Simulation summary

compound  space group  case  lab value  functional  remark  result
NbTiN2  No. 129  -  -  PBEsol  -  mass density 7.048 g cm⁻³; mean NN distance 2.103 Å; unit-cell edge length a 3.043 Å; c-axis length 8.589 Å; average Nb-site bond length (6 nearest neighbors) 2.169 Å
InBN2  No. 115  -  -  LDA  doubtful  average ε∞ 7.953; direction-averaged n(0) 2.820
CaMg2Bi2  No. 164  pressure: 1 GPa  -  LDA  -  calculated direct band gap 0.778 eV
IrCuAl2  No. 123  lattice parameters set to NiCuAl2 values  -  PBEsol  -  phonon-limited basal-plane resistivity at 300 K 8.733 μΩ-cm; 300 K lattice-scattering resistivity along c 6.673 μΩ-cm; electron mean free path (EMFP) at 300 K 22.98 nm
Ag  Fm-3m  -  resistivity = 1.59 μΩ cm (bulk)  PBEsol  -  resistivity ρ at 300 K 1.6 μΩ-cm
Ru4GeSi3  R3  on the lattice of Co4GeSi3  -  LDA  doubtful: the gap is so narrow that the bands may be crossed or inverted  calculated direct band gap 0.214 eV
TaNbRu2  No. 123  -  -  PBEsol  -  elastic constant C13 198.3 GPa; elastic constant C33 353.0 GPa; elastic constant C44 80.25 GPa; ħω_p (directional average) 5.765 eV; in-plane Drude plasma frequency 5.833 eV; free-carrier plasma energy in the c direction 5.627 eV
rutile SnO2  -  -2% equibiaxial strain in (001)  SnO2 (P42/mnm): band gap = 3.6 eV (n-type)  PBE0  -  calculated band gap 3.70 eV